DFT results

Within revPBE, monoclinic Si₃GeO₈ (C2) (remark: doubtful: it includes the strain energy of another functional's geometry) is found to have a ΔE_mix vs. P41212 SiO₂ and P41212 GeO₂ of 7.618 meV/atom.